In experiments on FeSi2 (P4/mmm), the formation enthalpy is -77.8 kJ/mol (tetragonal). tetragonal iron disilicide in P4/mmm, #123 was studied in DFT (r2SCAN), where its enthalpy of formation equals -0.2 eV per atom.

Within r2SCAN+D4, hexagonal HeLiBr in P6_3mc, #186 is found to have an enthalpy of formation of -1.1 eV per atom.